Simulation summary

Mn_i in zinc-blende SiGe (an ordered alloy, charge +2, spin 5/2, about Td symmetry, nucleus: Mn with 4 Si at 2.51 to 2.52 Å and 6 Ge at 2.83 Å, part of the defect and with the most spin) was studied in HSE06 (remark: transition-metal guests' couplings missed their lab check; the orbital term is left out, and may be large), where its ⁵⁵Mn principal hyperfine coupling constant of smallest magnitude equals -92.3 MHz, its intermediate-magnitude principal value of the ⁵⁵Mn hyperfine tensor equals -92.3 MHz, its ⁵⁵Mn principal hyperfine coupling constant (largest in magnitude) equals -92.3 MHz and its core-polarization (CP) term of the ⁵⁵Mn isotropic HFCC equals -210 MHz.
Within r2SCAN, Ti in the Σ19 (331)[1-10] symmetrical tilt grain boundary of fcc Al (substituting for Al, 2.88 solute atoms per nm²) is found to have a smallest distance between an titanium atom and any aluminum atom of 2.76 Å and an expansion normal to the boundary relative to the clean boundary of 0.11 Å.
An ordered alloy with Sc substituting for 1 of 8 Ga atoms in GaN [P63mc, hexagonal] (wurtzite structure, neutral Ga7ScN8 cell of symmetry P3m1, in tension along [0001], other stresses relaxed) was studied in RPBE, where its true tensile stress σ at ε = 13.8% equals 22.4 GPa and its true tensile stress σ at ε = 15% equals 17.9 GPa.
An O atom (neighbours Ga at 1.88 Å (which has 4 O), Zn at 2.00 Å (4 O), Zn at 2.06 Å (4 O), In at 2.37 Å (7 O)) in a-In–Ga–Zn–O with cation ratio In:Ga:Zn = 1:2:1 (defect-free, quenched sample 5, 1 eV broadening, energy scale calibrated to ZnO's measured peak) was studied in r²SCAN with a full core hole (remark: such values missed their lab check; a learned potential made the glass), where its O K-edge absorption onset at a cross section of 0.25 Mb equals 532.34 eV, its E_centroid (O K-edge XAS, 528–548 eV) equals 538.36 eV, its O K-edge XANES peak energy (peak 1 of 3) equals 534.5 eV, its O K-edge XAS peak position (peak 2 of 3) equals 537.6 eV and its energy position of peak 3 of 3 in the O K-edge absorption spectrum equals 544.3 eV.
Within HSE06 on r²SCAN geometries, an H atom (neighbours Ga at 1.66 Å (which has 4 O), In at 2.10 Å (6 O); nearest O at 2.53 and 2.60 Å) at an O vacancy holding one H (charge 0; as H on metal; the missing O was bonded to 2 In and 2 Ga; nearest metals Ga at 1.7 Å, Ga at 2.3 Å, In at 2.4 Å, In at 2.6 Å and Ga at 3.6 Å) in amorphous In-Ga oxide (In:Ga = 1:2) (remark: a learned potential made the glass; it may ionize in a larger cell; this form is never the stable one in HSE06) is found to have a s-orbital spin population in the atom's PAW sphere of 0.002 electrons.
Within HISS, N_i in HfZrO4 [Pc, monoclinic] (net spin 0 μB at charge +1 and 1 μB at charge 0) (remark: a lower electronic state was found; one vibration describes it poorly; the carrier changes its orbital on the way; the host also self-traps holes; such barriers missed their lab check, and real ones can be far lower) is found to have a classical barrier to hole trapping by the defect in charge state 0, from configuration-coordinate curves of 0.32 eV and a nonradiative hole capture barrier in the Marcus approximation, charge state 0 before capture of 0.00 eV.
Within RPBE//rev-vdW-DF2, the reaction Al(CH3CH(CH2)CH3)2* + RuF5* → Al(CH3CH(CH2)CH3)2F* + RuF4* on Al/Ru-terminated RuAl(110) (remark: a lower minimum lies just before the saddle) is found to have an activation barrier with respect to the separately adsorbed reactants of 0.26 eV.
A C atom (bonded to 3 H and N; one of 2 alike) of intact adsorbed AlH3(NEtMe2) on bare Cu(111) surface (coverage 1.14 per nm²) was studied in r²SCAN ΔSCF on r²SCAN+rVV10 geometries (remark: not checked against measurements; at best metastable, as a reacted form is lower), where its initial-state part of the C 1s shift (relative to C bonded to 3 H and N in gaseous AlH3(NEtMe2), after adding the adsorbate-free surface's work function) equals 1.37 eV.